Computed values

With hybrid DFT (HSE06), we obtain for the neutral niobium vacancy (V_Nb) (site 6 of 6) in intermetallic Nb14RuPt (No. 65) (32-atom supercell) a density of states within about 0.4 eV of the Fermi level of 0.786 states/eV per atom.
With DFT (r2SCAN), we obtain for As2 Ga7 P2 Sb3 (No. 8) a lattice constant a of 7.117 Å, a lattice constant b of 4.109 Å and a lattice constant c of 23.64 Å.
With rev-vdW-DF2, we obtain for the (100) surface plane of copper hafnium sulfide Cu2HfS3 (No. 11) (6.0 Å thick film) an electron affinity of 4.28 eV.
With DFT-PBEsol, we obtain for the (110) surface of NaCaCoH6 (F-43m) (7.3 Å film) an electron affinity of 2.80 eV.
With HSE06+D3(BJ), we obtain for substitutional aluminum on the indium site (Al_In) in In1 Si1 Te3 (No. 162) (1 out of 6) a calculated widest gap near the Fermi level of 1.008 eV and a calculated gap between filled and empty levels of 1.008 eV.
Calculations on the scandium titanium arsenide Sc2TiAs3 (No. 139) with DFT (r2SCAN) yield a lattice constant a of 3.804 Å, a lattice constant c of 16.08 Å, a density of 5.173 g/cm³, a mean distance to the nearest neighbour of 2.648 Å and a shortest distance between two atoms of 2.613 Å.
With hybrid DFT (HSE06), we obtain for the (10-10) surface plane of intermetallic Fe6Co5Ni (No. 164) (6.9 Å thick film) a net magnetic moment of 2.42 μB/atom.
Calculations on a neutral boron interstitial (B_i) in intermetallic Sc2HfIr2 (No. 164) (45-atom cell, μ_i = μ_i(pure element)) with rev-vdW-DF2 (remark: doubtful: it includes the strain energy of another functional's geometry) yield a formation energy of 1.05 eV.